Simulation summary

compound & symmetry & method & result \\
\hline
CaPd3Si2 & No. 74 & r2SCAN & Ca 3d PDOS at E_F (states/eV/Ca atom) 0.40; Pd 4d PDOS at E_F (states/eV/Pd atom) 0.19; Si 3p PDOS at E_F (states/eV/Si atom) 0.32 \\
La2PdPt3Al4 & No. 115 & r2SCAN & spectral extent of optical hyperbolicity 0.00 eV; mean imaginary dielectric constant ε₂ due to interband transitions at wavelengths of 800 to 2500 nm 39 \\
C24H18N10O10 & No. 2 & r2SCAN+rVV10 & heat of formation -0.10 eV atom⁻¹ \\
Rb3ScSb2Se6 & No. 12 & r2SCAN+rVV10 & average Bader charge of Rb 0.78 e; average Bader charge of Sc 1.81 e; average Bader charge of Sb 1.09 e; average Bader charge of Se -1.05 e \\